LDA predicts that In4Se3S (P3m1) has an enthalpy of formation of -0.52 eV atom⁻¹. RPBE gives ordered HgSe<sub>0.25</sub>Te<sub>0.75</sub> (P3m1) an enthalpy of formation of -0.30 eV atom⁻¹. SevenNet-0 (machine-learned potential) predicts that GaBP2 (R3m) has an enthalpy of formation of -0.18 eV atom⁻¹. rSCAN gives In2Al2PSb3 (Pmm2) (remark: doubtful: it includes the strain energy of another functional's geometry) an enthalpy of formation of -0.29 eV atom⁻¹. MACE-MPA-0 (machine-learned potential) predicts that the tin zinc oxide SnZnO<sub>2</sub> (R-3m) has an enthalpy of formation of -1.09 eV atom⁻¹. GGA-PBE predicts that the yttrium scandium aluminum oxide YScAl<sub>2</sub>O<sub>6</sub> (P-3m1) has an enthalpy of formation of -3.22 eV atom⁻¹. optB88-vdW gives AuSb<sub>2</sub>GaSe<sub>5</sub> (P3m1) an enthalpy of formation of -0.22 eV atom⁻¹. LDA predicts that the scandium calcium bismuth oxide ScCa<sub>2</sub>BiO<sub>6</sub> (P4/mmm) has an enthalpy of formation of -2.60 eV atom⁻¹. LAK gives La2FeAlO6 (Fm-3m) (remark: doubtful: it includes the strain energy of another functional's geometry) an enthalpy of formation of -3.25 eV atom⁻¹. GGA-PBEsol gives TiSiC<sub>2</sub> (P6<sub>3</sub>mc) an enthalpy of formation of -0.09 eV atom⁻¹. GGA-PBEsol predicts that PtPdNi2Ge4 (Pm) has an enthalpy of formation of -0.42 eV atom⁻¹. GGA-PBEsol gives Nb2CIn MAX phase (P63/mmc) an enthalpy of formation of -0.52 eV atom⁻¹. PET-OMat-S (machine-learned potential) gives ordered Ga<sub>0.4</sub>Al<sub>0.6</sub>Sb<sub>0.2</sub>As<sub>0.8</sub> (I-4m2) an enthalpy of formation of -0.34 eV atom⁻¹. GGA-PBE gives the niobium hafnium carbide Nb<sub>4</sub>Hf<sub>2</sub>C<sub>3</sub> (C2/m) an enthalpy of formation of -0.58 eV atom⁻¹. GGA-PBE predicts that La3Sc3Tl2C2 (P-4m2) (remark: doubtful: it includes the strain energy of another functional's geometry) has an enthalpy of formation of -0.36 eV atom⁻¹. PET-OMat-S (machine-learned potential) gives Ga2PAs (Pmn21) an enthalpy of formation of -0.37 eV atom⁻¹.